r2SCAN+rVV10 run on BaZnGeSe4 (Ama2) finished: dNN(Ge–Se) = 2.35 angstrom, dNN(Zn–Se) = 2.45 angstrom, dNN(Ba–Se) = 3.35 angstrom
r2SCAN run on monoclinic Ba2SrY2Cu2PtO10 (C2/m) finished: dNN(Cu–O) = 1.93 angstrom, dNN(Pt–O) = 2.01 angstrom, dNN(Y–O) = 2.25 angstrom, dNN(Ba–O) = 2.48 angstrom, dNN(Sr–O) = 2.61 angstrom
r2SCAN run on HoIn (Pm-3m) finished: dNN(Ho–In) = 3.22 angstrom
r2SCAN run on orthorhombic HgAlF5 (Immm) finished: dNN(Al–F) = 1.78 angstrom, dNN(Hg–F) = 2.18 angstrom
r2SCAN run on trigonal KRhCdH6 (P312) finished: dNN(Rh–H) = 1.65 angstrom, dNN(Cd–H) = 2.09 angstrom, dNN(K–H) = 2.57 angstrom
r2SCAN run on Au3In (I4/mmm) finished: minimum Au–Au interatomic distance = 2.93 angstrom, dNN(Au–In) = 2.93 angstrom
r2SCAN+rVV10 run on cubic Rb2NaYbBr6 (Fm-3m) finished: dNN(Yb–Br) = 2.73 angstrom, dNN(Na–Br) = 2.81 angstrom, dNN(Rb–Br) = 3.91 angstrom
r2SCAN run on monoclinic Pd8B2Sb (C2/m) finished: dNN(Pd–B) = 2.25 angstrom, dNN(Pd–Sb) = 2.66 angstrom
r2SCAN+rVV10 run on rhombohedral C12H24N3O12Sm (R3) finished: dNN(H–O) = 0.99 angstrom, dNN(N–H) = 1.02 angstrom, dNN(H–C) = 1.09 angstrom, dNN(C–O) = 1.25 angstrom, dNN(Sm–O) = 2.37 angstrom
r2SCAN run on CrAu8 (I4/mmm) finished: minimum Au–Au interatomic distance = 2.85 angstrom, dNN(Cr–Au) = 2.87 angstrom
r2SCAN+rVV10 run on trigonal Rb3Cu2MgBr9 (P-3m1) finished: dNN(Cu–Br) = 2.56 angstrom, dNN(Mg–Br) = 2.64 angstrom, dNN(Rb–Br) = 3.64 angstrom
r2SCAN run on monoclinic Zr2ZnGa (P21/m) finished: dNN(Zn–Ga) = 2.56 angstrom, dNN(Zr–Zn) = 2.82 angstrom
r2SCAN run on rhombohedral InNbF6 (R-3m) finished: dNN(Nb–F) = 1.90 angstrom, dNN(In–F) = 3.15 angstrom
r2SCAN run on tetragonal Ti3Si2 (P4/mbm) finished: minimum Si–Si interatomic distance = 2.39 angstrom, dNN(Ti–Si) = 2.55 angstrom
r2SCAN run on Ti3RhPt2 (P4/mmm) finished: dNN(Ti–Rh) = 2.68 angstrom, dNN(Ti–Pt) = 2.78 angstrom
r2SCAN run on tetragonal SrAu2F8 (I-4) finished: dNN(Au–F) = 1.91 angstrom, dNN(Sr–F) = 2.47 angstrom
r2SCAN+U run on MgMnVO4 (C2221) finished: dNN(V–O) = 1.84 angstrom, dNN(Mn–O) = 2.01 angstrom, dNN(Mg–O) = 2.04 angstrom
r2SCAN+rVV10 run on trigonal K2HfSb2O6 (P-3m1) finished: dNN(Sb–O) = 1.93 angstrom, dNN(Hf–O) = 2.07 angstrom, dNN(K–O) = 2.83 angstrom
r2SCAN run on orthorhombic EuFe2Al8 (Pbam) finished: dNN(Fe–Al) = 2.33 angstrom, dNN(Eu–Al) = 3.15 angstrom
r2SCAN run on SrPd5Si2 (Immm) finished: dNN(Pd–Si) = 2.37 angstrom, dNN(Sr–Pd) = 3.29 angstrom
r2SCAN+rVV10 run on monoclinic Y6InGe2Te3 (C2/m) finished: dNN(Y–Ge) = 2.89 angstrom, dNN(Y–In) = 3.04 angstrom, dNN(Y–Te) = 3.05 angstrom
r2SCAN+rVV10 run on hexagonal La3MnAlSe7 (P63) finished: dNN(Al–Se) = 2.34 angstrom, dNN(Mn–Se) = 2.69 angstrom, dNN(La–Se) = 2.99 angstrom
r2SCAN run on rhombohedral TbBe3P3 (R-3) finished: dNN(Be–P) = 2.21 angstrom, dNN(Tb–P) = 2.79 angstrom
r2SCAN run on rhombohedral La2Rh3Cu (R-3m) finished: dNN(Rh–Cu) = 2.61 angstrom, dNN(La–Rh) = 2.98 angstrom